Computed values

formula & space group & system & theory & remark & result \\
\hline
4H-SiC & P63mc & Be on Si's site next to Mg on Si's site, in its lowest form at each charge & HSEsol & the spin is unsure; not checked against measurements & relaxation volume in charge state -2 with the Fermi level at the valence band maximum 5.2 Å^3; relaxation volume ΔV$_{rel}$ of the -2 charge state, Fermi energy at the conduction band edge 4.5 Å^3; change in formation energy per unit tensile biaxial strain in the (001) plane for charge state -2 with the Fermi level at the valence band maximum 4 meV/%; minimum ∂E$_{form}$/∂ε over orientations, uniaxial tension along [100] with lateral relaxation, charge state -2, Fermi level at E$_{v}$ -78 meV/%; upper limit over orientations of the formation energy vs. tensile strain slope, uniaxial stress along [100], charge -2, Fermi energy at the valence band edge 139 meV/% \\
amorphous phase of In-Ga-Zn-O with 1:4:1 cation stoichiometry & - & O atom (bonded to 1 In, 2 Ga and 1 Zn at 1.88 to 2.18 Å), quenched, defect-free, sample ID 8 & DFT (r2SCAN) & such values missed their lab check; a learned potential made the glass & oxygen-17 quadrupolar coupling C_Q 1.65 MHz; asymmetry η$_{Q}$ of the quadrupole coupling tensor 0.89 \\
amorphous phase of In-Ga-Zn-O with 5:1:6 cation stoichiometry & - & Zn atom (bonded to 5 O; to 4 O without the defect; 3.63 Å from the defect) at an O vacancy with one H 2.5 Å away (charge -1; as H on metal; the missing O was bonded to 2 In and 2 Zn; the metals nearest to the vacant site are In at 1.6 Å, In at 1.9 Å, In at 2.5 Å, Zn at 2.5 Å and Zn at 2.8 Å) & DFT (r2SCAN) & not checked against measurements; a learned potential made the glass; it may ionize in a larger cell; metals trap two of the electrons, and in HSE06 such forms are almost never as stable as charge +1; includes a lasting rearrangement of the glass; without the cell's charged background, about 0.2 eV higher per unit of positive charge; with the core hole its sign may differ & Zn 1s XPS binding energy shift (initial-state approximation) referenced to the mean of all Zn sites in the defect-free film 0.00 eV; initial-state zinc 1s core-electron binding energy minus that of the same atom without the defect -0.54 eV \\
bare Cu(111) & - & C atom (bonded to O and Co, and to Cu of the surface; one of 2 alike) of intact adsorbed Co(CO)3(NO), coverage 1.14 per nm² & r2SCAN ΔSCF on r2SCAN+rVV10 geometries & its lab check passed, but had no case like this & C 1s core-level binding energy relative to E$_{F}$ (calibrated against one experimental peak) 286.11 eV \\
amorphous Ga-Zn-O with Ga:Zn = 5:1 & - & O atom (bonded to 3 Ga; 3.33 Å from the defect) at interstitial H (charge -1; as a hydroxyl; nearest metals Ga at 2.5 Å, Zn at 2.6 Å, Ga at 2.7 Å, Zn at 2.8 Å and Ga at 3.0 Å) & LAK on r2SCAN geometries & such values missed their lab check; a learned potential made the glass; metals trap two of the electrons & oxygen-17 quadrupolar coupling C_Q 4.36 MHz \\
Mn at the (20-21)[1-210] symmetric tilt boundary in hexagonal close-packed Ru & - & 1.39 solute atoms/nm² & RPBE & the same calculation in r2SCAN missed its lab check & E$_{seg}$ at the most stable site (reference: most stable site in bulk Ru, negative = bound) -0.22 eV \\
the reactant complex of the gas-phase protolysis WO(NH2)2F2 + NH3 → WO(NH2)3F + HF & - & singlet & ωB97X-D3(BJ) & - & H–F distance (bond formed in the reaction) 2.38 Å; Mayer bond order of the H–F bond formed in the reaction 0.00 \\
V_O in amorphous In-Al-Zn-O (In:Al:Zn = 3:1:2 at. ratio) & - & average over sites & HSE06 (relaxed in HSE06) + transition-state theory with r2SCAN prefactors & a learned potential made the glass; not checked against measurements & log10(k/s⁻¹) for the lowest-barrier vacancy jump at 100 °C, q = +2 4.4; log10(k/s⁻¹) for the lowest-barrier vacancy jump at 250 °C, q = +2 6.9 \\
interstitial hydrogen in amorphous indium gallium tin oxide (In:Ga:Sn = 4:1:1) & - & sample #3, 155 atoms & HISS + transition-state theory with r2SCAN prefactors & a learned potential made the glass; the activation energy is too high, to judge by measurements on In-Ga-Zn oxides & activation energy of diffusion for the defect in the +1 charge state, 100–400 °C 1.38 eV; log10 of the pre-exponential factor of the diffusion coefficient in cm²/s, q = +1, from 100 to 400 °C -1.3 \\
rhombohedral perovskite LaAlO$_{3}$ & - & Mn at an interstitial site, lowest-energy structure on the migration pathway & DFT-PBEsol & rough, as the host's stress is far from linear; a rival form or path lies close; the supercell may bias an open shell's anisotropy; not checked against measurements & lowest principal elastic dipole moment at charge +2 and E$_{F}$ = E$_{v}$ (positive sign: defect expands the lattice) 14.3 eV; elastic dipole tensor, middle principal component, q = +2, E$_{F}$ at VBM, positive if the defect expands the lattice 18.6 eV; largest principal value of the elastic dipole tensor in charge state +2 with the Fermi level at the VBM (positive for lattice expansion) 32.9 eV \\
the gas-phase dissociative ionization e⁻ + AuMe3(PMe3) → AuMe3⁺ + PMe3 + 2 e⁻ & - & - & CCSD(T)//ωB97X-D3(BJ) & not checked against measurements & thermochemical onset at 0 K 9.99 eV \\
Me-amd adsorbed on Al/Cu-terminated θ-CuAl2(101) & - & Me-amd: N,N'-dimethylacetamidinate & rev-vdW-DF2 & - & net adsorbate charge (Bader partitioning of the electron density) -0.94 e; work function change upon adsorption at one adsorbate per 1.41 nm² -0.96 eV; ω$_{max}$ of the adsorbate (harmonic) 3096 1/cm \\
amorphous phase of In-Ga-Zn-O with 1:1:2 cation stoichiometry & - & O atom (bonded to 1 In and 3 Zn; 3.17 Å from the defect) at an O vacancy holding one H (charge -1; as H on metal; the missing O was bonded to 1 In, 1 Ga and 2 Zn; nearest metals In at 1.7 Å, Zn at 2.1 Å, Zn at 2.2 Å, Ga at 2.6 Å and Ga at 3.5 Å) & LAK on r2SCAN geometries & such values missed their lab check; a learned potential made the glass; metals trap two of the electrons, and in HSE06 such forms are almost never as stable as charge +1 & oxygen-17 quadrupolar coupling C_Q 2.95 MHz \\
amorphous In$_{2}$O$_{3}$ & - & O atom (bonded to 3 In; 2.65 Å from the defect) at an O vacancy with one H 2.5 Å away (charge -1; as H on metal; the missing O was bonded to 3 In; the metals nearest to the vacant site are In at 1.7 Å, In at 2.0 Å, In at 2.5 Å, In at 3.3 Å and In at 4.0 Å) & HSE06 on r2SCAN geometries & such values missed their lab check; a learned potential made the glass; it may ionize in a larger cell; metals trap two of the electrons, and in HSE06 such forms are almost never as stable as charge +1 & oxygen-17 quadrupolar coupling C_Q 5.58 MHz \\
V_As–F complex near the interface of Al$_{2}$O$_{3}$ with As-terminated In$_{0.5}$Ga$_{0.5}$As(001) & - & at a depth of 1.1 Å in In$_{0.5}$Ga$_{0.5}$As, measured from interface 1 between its upper As-terminated (001) face and Al$_{2}$O$_{3}$ & hybrid DFT (HSE06) & one site in one model; this method missed its lab check & isotropic 69Ga hyperfine parameter at the most spin-polarized atom in charge state +1 1635.7 MHz \\
adsorbate-free Si$_{0.25}$Ge$_{0.75}$(001)-2×1 & - & band of the bend of SiH bonded to two Ge and Si (the higher in wavenumber of 2 such; one mode per cell) at the reacting site after the step BH3(g) → BH2* + H* (at the two atoms of one dimer (bare Si and bare Si)), computational cell 2.5 nm² in area & rev-vdW-DF2 & not checked against measurements; the product may have lower forms & surface-normal component of the infrared intensity per cell 0.0 km/mol \\